At the GW (G₀W₀@PBE) level, MgPbO2 (P4/nmm) (+0.8% uniaxial strain along [001]) shows a computed minimum direct band gap of 2.784 eV. According to PBEsol, rhombohedral AlBiSc2O6 (R3) has a computed minimum direct band gap of 2.950 eV.